Calculated properties

* PtS2, sheet, +1% biaxial strain in its plane: GGA-PBE electron affinity (EA) 4.63 eV